cubic diamond (C), Mg-Si pair (Mg_{C}–Si_{C}) / HSE / association energy (> 0 is attractive) for Mg_{C}⁺¹ + Si_{C}⁰ → (Mg_{C}–Si_{C})⁺¹ 1.24 eV / association energy (> 0 is attractive) for Mg_{C}⁰ + Si_{C}⁰ → (Mg_{C}–Si_{C})⁰ 2.41 eV / association energy (> 0 is attractive) for Mg_{C}⁻¹ + Si_{C}⁰ → (Mg_{C}–Si_{C})⁻¹ 0.25 eV / association energy (> 0 is attractive) for Mg_{C}⁻² + Si_{C}⁰ → (Mg_{C}–Si_{C})⁻² -1.62 eV
hafnium oxide HfO₂ (space group Pca2₁), Ti-vacancy pair (Ti_{Hf}–V_{O}) / PBE0 / association energy (> 0 is attractive) for Ti_{Hf}⁰ + V_{O}⁺² → (Ti_{Hf}–V_{O})⁺² 0.69 eV / association energy (> 0 is attractive) for Ti_{Hf}⁻¹ + V_{O}⁺² → (Ti_{Hf}–V_{O})⁺¹ 1.03 eV / association energy (> 0 is attractive) for Ti_{Hf}⁻¹ + V_{O}⁰ → (Ti_{Hf}–V_{O})⁻¹ 0.20 eV / association energy (> 0 is attractive) for Ti_{Hf}⁻² + V_{O}⁰ → (Ti_{Hf}–V_{O})⁻² 0.25 eV / association energy (> 0 is attractive) for Ti_{Hf}⁻² + V_{O}⁻² → (Ti_{Hf}–V_{O})⁻⁴ -0.11 eV